First-principles data

When a (100) slab of TaRuCu₂ intermetallic (I4/mmm) (3.6 Å film) is calculated with DFT-HSE06, the DOS near E_F (about ±0.2 eV) is 0.466 states/eV per atom. We ran TASK on a (101̄0) slab of NaSrBi intermetallic (P6̄2m) (14.4 Å film) and found that its theoretical E_g (direct) is 1.681 eV. When the (010) surface of Ta2NbW3 (Cmmm) (20.4 Å film) is calculated with DFT-r2SCAN, the theoretical band gap is 0.00 eV. When a neutral Rh vacancy in Mg4Rh2AuCu (R-3m) (32-atom cell) is calculated with DFT-HSE06, the DOS near E_F (about ±0.4 eV) is 0.326 states/eV per atom. We ran DFT-PBEsol on the (110) surface of TiTaIn2 (P4/mmm) (4.1 Å film) and found that its DOS near E_F (about ±0.2 eV) is 1.210 states/eV per atom. When ordered In₀.₅Ga₀.₅Te(101) surface (I4/mcm) (5.2 Å film) is calculated with MGGAC, the electron affinity (EA) is 4.20 eV. Measurements on KMnCl3 (phase not stated) find a formation enthalpy of -223.4 kcal/mol (298 K, solution calorimetry). When potassium manganese chloride (KMnCl₃) (P4/mbm) is calculated with DFT-PBEsol (remark: not the ground state), the E_f is -1.44 eV/atom. When a (100) slab of rhodium silicide (Rh₂Si) (Pnma) (10.7 Å film) is calculated with DFT-PBEsol, the WF is 4.56 eV. When a neutral Pb monovacancy (V_{Pb}) in strontium calcium lead telluride (Sr₂CaPbTe₄) (P2/m) (32-atom cell) is calculated with DD-r2SCANH, the theoretical ε(lowest unoccupied) − ε(highest occupied) is 0.000 eV, the total spin moment m_s of the cell is 2 μ_B and the maximum site-projected spin moment is 0.187 μ_B. When W4Ta7Mo5 (P-43m) is calculated with DFT-PBEsol, the volume is 16.3 Å^3/atom. When a P substitutional on Se (P_{Se}) in S₄Se₃Zn₇ (R3) (1 in 6) is calculated with DFT (LDA), the substitution energy is 2.01 eV. When a (100) slab of indium bismuth telluride (In₃BiTe₄) (I4/mmm) (12.5 Å film) is calculated with PET-MAD-S 1.6 (machine-learned potential), the surface energy is 0.21 J/m².